DFT results

When KBaBi [P-62m] is calculated with MN12-SX, the theoretical lowest direct band-gap energy E_dir is 0.941 eV and the reciprocal of the direction-averaged inverse hole effective mass is 0.403 m₀. We ran r2SCAN+D3(BJ) on C4H6O2 [Fdd2] (at 8 GPa) and found that its theoretical VBM–CBM gap is 4.83 eV. When CaScAl6 [P4/mmm] is calculated with PET-OMat-S (machine-learned potential), the bulk modulus K is 67 GPa. We ran r²SCAN on Fe4Ni3 [I4/mmm] and found that its DOS near E_F (about ±0.2 eV) is 1.143 states/eV per atom, its spin polarization near the Fermi level is -77.57 % and its largest single-site spin moment (m_max) is 2.992 μB. When HfNiSi2 [Pmn21] is calculated with LDA, the theoretical VBM–CBM gap is 0.00 eV. When ordered Mg0.25Cd0.75 [Pmmn] (on the lattice of MgAg3) is calculated with LAK, the DOS near E_F (about ±0.2 eV) is 0.172 states/eV per atom. We ran GGA-PBEsol on Co2TiSi2 [I4/mmm] (on the lattice of Co2HfSi2) and found that its DOS near E_F (about ±0.2 eV) is 0.609 states/eV per atom. When Co2Cu2NiAl5 [P-1] is calculated with MACE-MPA-0 (machine-learned potential), the atomic volume is 12.2 Å³/atom. When BaC2 [C2/c] is calculated with HSE12s, the theoretical lowest direct band-gap energy E_dir is 3.374 eV. When Ba2SrSn2O7 [I4/mmm] (at 5 GPa) is calculated with HSE, the CBM effective mass is 0.36 m₀. We ran GGA-PBEsol on Ti5Nb [Amm2] (-1% uniaxial strain along [001]) and found that its atomic volume is 16.7 Å³/atom. We ran LDA on RbMg4Sb3 [P4/mmm] and found that its CBM effective mass is 0.31 m₀. We ran LDA on BiSnPS6 [R3] (+3% biaxial strain in the (0001) plane) and found that its theoretical VBM–CBM gap is 0.32 eV. We ran GGA-PBEsol on Nb2Cu3Ir [P63/mmc] and found that its ΔH_f is -0.08 eV/atom. When Hf6SnBi2 [P-6] is calculated with HSE, the DOS near E_F (about ±0.4 eV) is 0.429 states/eV per atom. We ran B1WC on GaAlN2 [P63mc] and found that its theoretical lowest direct band-gap energy E_dir is 3.863 eV. When KTl2TaSe4 [I-42m] is calculated with RPA@r2SCAN (remark: doubtful: it includes the strain energy of another functional's geometry), the ΔH_f is -0.86 eV/atom. When SrPb2SnTe3S [Pm] (-2% uniaxial strain along [100]) is calculated with r²SCAN, the reciprocal of the direction-averaged inverse hole effective mass is 0.148 m₀, the strain energy per atom is 1.440 meV/atom and the tension-positive uniaxial stress is -0.668 GPa. We ran r2SCAN+SOC on TaWMo4CuIr [Pmm2] (+3% biaxial strain in the (010) plane, other dimensions held) and found that its theoretical VBM–CBM gap is 0.00 eV. When C2H9N11O8 [C2/c] (at 1.5 GPa) is calculated with r2SCAN+D3(BJ) (remark: without LO-TO splitting), the maximum zone-center phonon frequency (no LO-TO splitting) is 3618 cm-1. When In7N2P2Sb3 [R3m] is calculated with PET-OMat-S (machine-learned potential), the G_VRH is 15.91 GPa, the Young's modulus (Voigt–Reuss–Hill average) is 42.92 GPa, the stiffness matrix element C11 is 61.84 GPa, the stiffness matrix element C12 is 35.59 GPa, the stiffness matrix element C13 is 35.72 GPa and the stiffness matrix element C33 is 97.20 GPa. When Tl2AsBi [I-42d] is calculated with WC, the theoretical VBM–CBM gap is 0.00 eV. We ran TASK on K4TaNb3N8 [P-4] and found that its CBM effective mass is 1.07 m₀. We ran GGA-PBEsol on Co4AgAl5 [P4/mmm] and found that its lattice constant a is 2.819 angstrom, its c is 15.34 angstrom, its calculated density is 6.518 g/cm3 and its average nearest-neighbor distance is 2.478 angstrom.